HISS predicts that Rb2SnGeSbBi (space group Cm, no. 8) has a Rb2Sn2SbBi–Rb2Ge2SbBi mixing energy (P3m1 endmembers as reference) of 8.632 meV atom⁻¹.